- Cu6GeWSe8 in P63mc: DFT-r2SCAN m*_DOS (electrons) 0.17 m_0, 300 K effective density of conduction-band states N_C 1.8e+18 cm⁻³, energy of the next conduction band above the lowest one 0.24 eV, effective mass of a hole (m*_h) 1.3 m_0, density-of-states mass m_d* for holes 2.6 m_0, effective density of states in the valence band at 300 K 1e+20 cm⁻³
- Mn4AlSiC2 in P-6m2: DFT-r2SCAN Mn 3d contribution to N(E_F) in states per eV per Mn atom 0.63, Al 3p contribution to N(E_F) in states per eV per Al atom 0.13, Si 3p contribution to N(E_F) in states per eV per Si atom 0.18, C 2p contribution to N(E_F) in states per eV per C atom 0.078
- Fr2AgBr5 in I4mm: r²SCAN + spin-orbit coupling E_g (r2SCAN+SOC) 0.47 eV
- CaAgAl3 in I4mm: DFT-r2SCAN Ca 3d contribution to N(E_F) in states per eV per Ca atom 0.32, Ag 4d contribution to N(E_F) in states per eV per Ag atom 0.056, Al 3p contribution to N(E_F) in states per eV per Al atom 0.41
- EuV2Al20 in Fd-3m: DFT-r2SCAN shear modulus 68.8 GPa, Young's modulus of elasticity 167 GPa, Poisson's ratio ν 0.21, theoretical density 3.51 g/cm3, bulk modulus (K) 97.5 GPa, elastic anisotropy (universal index) 0.05
- Y2Pd2Sn in Cmmm: DFT-r2SCAN Y 4d contribution to N(E_F) in states per eV per Y atom 0.51, Pd 4d contribution to N(E_F) in states per eV per Pd atom 0.12, Sn 5s contribution to N(E_F) in states per eV per Sn atom 0.035, Sn 5p contribution to N(E_F) in states per eV per Sn atom 0.46
- NiTiAsO6 in P-31c: r²SCAN+U E_form -1.8 eV atom⁻¹
- Nb4WMn5 in P4/mmm: DFT-r2SCAN mean Nb Bader volume 14.0 Å³, mean W Bader volume 16.1 Å³, mean Mn Bader volume 13.5 Å³
- AgNbS4 in P1: DFT-r2SCAN bulk modulus divided by modulus of rigidity 2.80, P-wave velocity V_P 3.19 km/s, shear sound velocity 1.57 km/s, mean acoustic wave velocity 1.76 km/s, Debye temp. 184 K, theoretical minimum κ_L 0.43 W/mK
- Sc3TaN4 in Cmmm: DFT-r2SCAN real part of the dielectric function at 633 nm -4.5, imaginary permittivity ε″ at 633 nm 2.0
- Ra2AsCl in R-3m: r²SCAN+rVV10 m*_DOS (electrons) 1.1 m_0, 300 K effective density of conduction-band states N_C 2.9e+19 cm⁻³, energy of the next conduction band above the lowest one 2.05 eV, effective mass of a hole (m*_h) 4.6 m_0, density-of-states mass m_d* for holes 12 m_0, effective density of states in the valence band at 300 K 1.1e+21 cm⁻³
- La3Co2B2N3 in I4/mmm: DFT-r2SCAN CIELAB lightness L* 70, color coordinate a* 1, b* 6, CIE 1976 a,b chroma 6